First-principles data

Sc2Co3Si (10-10) (P63/mmc), without spin polarization; GGA-PBEsol; γ_surf: 2.37 J m-2
TaMn (110) (P4/nmm); r²SCAN; γ_surf: 2.30 J m-2